DFT results

optB88-vdW//rev-vdW-DF2 gives the reaction Ru(CH2CHCHCH2)(PhEt)* + O* → Ru(PhEt)* + CH2CHCHCH2O* on Ru(0001) (PhEt: ethylbenzene) (remark: the same calculation in rev-vdW-DF2 missed its lab check; only an estimate, as no saddle converged) an activation energy relative to the separately adsorbed reactants of 2.00 eV.